Computed values

Calculations on gaseous FeH2(CO)4 (name: tetracarbonyldihydridoiron) with r²SCAN-D4//ωB97X-D3(BJ) (remark: not checked against measurements) yield a vertical ionization energy of 9.57 eV and an EA_ad (rearranged anion structure) of 0.80 eV. Calculations on gaseous AuCl2 (name: gold dichloride) with CCSD(T)//ωB97X-D3(BJ) (remark: not checked against measurements) yield a vertical ionization energy of 10.83 eV, a vertical first electron affinity of 4.48 eV, an adiabatic electron affinity of 4.57 eV and a first VDE of the corresponding monoanion of 4.78 eV. With ωB97M-V//ωB97X-D3(BJ), we obtain for gaseous C3F6 (name: hexafluoropropene) a vertical ionization energy of 10.90 eV, an ionization energy (adiabatic) of 10.30 eV and an adiabatic electron affinity of 0.29 eV. With B2GP-PLYP-D3(BJ)//ωB97X-D3(BJ), we obtain for gaseous CF3SO3H (name: trifluoromethanesulfonic acid) (remark: an electronic state is unsure) a vertical ionization energy of 12.87 eV. Calculations on gaseous GeF2Cl2 (name: dichlorodifluorogermane) with PBE0-D3(BJ)//ωB97X-D3(BJ) yield a vertical ionization energy of 12.38 eV. Calculations on gaseous RuI2(CO)2 (name: dicarbonyldiiodoruthenium) with ωB97M-V//ωB97X-D3(BJ) (remark: not checked against measurements) yield a vertical ionization energy of 8.65 eV, an ionization energy (adiabatic) of 8.56 eV and an adiabatic electron affinity of 3.24 eV. With CCSD(T)//ωB97X-D3(BJ), we obtain for gaseous GaH3(PMe3) (name: trihydrido(trimethylphosphine)gallium) (remark: not checked against measurements) a vertical ionization energy of 9.58 eV and an adiabatic IP (cation fragments into a weakly bound complex) of 7.62 eV. Calculations on gaseous S(OH)(OiPr) (name: hydroxo(isopropoxo)sulfur) with ωB97M-V//ωB97X-D3(BJ) (remark: not checked against measurements) yield a vertical ionization energy of 8.76 eV, an ionization energy (adiabatic) of 8.09 eV, an EA_ad (rearranged anion structure) of 1.17 eV and a vertical detachment energy of the isomerized anion of 2.19 eV. With CCSD(T)//ωB97X-D3(BJ), we obtain for gaseous W(OH)4 (name: tetrahydroxotungsten) (remark: not checked against measurements) a vertical ionization energy of 7.33 eV, an ionization energy (adiabatic) of 6.74 eV, an adiabatic electron affinity of 0.89 eV and a first VDE of the corresponding monoanion of 1.47 eV. Calculations on gaseous Ag(PF3) (name: (trifluorophosphine)silver) with ωB97M-V//ωB97X-D3(BJ) (remark: not checked against measurements) yield a vertical ionization energy of 6.79 eV, an ionization energy (adiabatic) of 6.29 eV, a vertical first electron affinity of 1.06 eV, an adiabatic electron affinity of 1.38 eV and a first VDE of the corresponding monoanion of 1.46 eV. Calculations on gaseous NBr3 (name: nitrogen tribromide) with PBE0-D3(BJ)//ωB97X-D3(BJ) yield a vertical ionization energy of 9.55 eV. Calculations on gaseous VCl (name: vanadium monochloride) with ωB97M-V//ωB97X-D3(BJ) (remark: not checked against measurements; not a one-electron transition, so may not be a spectrum's first strong band) yield a vertical ionization energy of 7.48 eV. Calculations on gaseous BMeBr2 (name: dibromo(methyl)borane) with B2GP-PLYP-D3(BJ)//ωB97X-D3(BJ) yield a vertical ionization energy of 10.41 eV and an ionization energy (adiabatic) of 10.06 eV. With PBE0-D3(BJ)//ωB97X-D3(BJ), we obtain for gaseous CF3COOH (name: trifluoroacetic acid) a vertical ionization energy of 11.74 eV and an ionization energy (adiabatic) of 11.22 eV. With r²SCAN-D4//ωB97X-D3(BJ), we obtain for gaseous HfCl2(NMe2) (name: dichloro(dimethylamido)hafnium) (remark: not checked against measurements) a vertical ionization energy of 7.06 eV, an ionization energy (adiabatic) of 6.83 eV, a vertical first electron affinity of 0.60 eV, an adiabatic electron affinity of 0.64 eV and a first VDE of the corresponding monoanion of 0.80 eV. Calculations on gaseous CH2=C=CH2 (name: allene) with B2GP-PLYP-D3(BJ)//ωB97X-D3(BJ) yield a vertical ionization energy of 10.17 eV and an ionization energy (adiabatic) of 9.52 eV.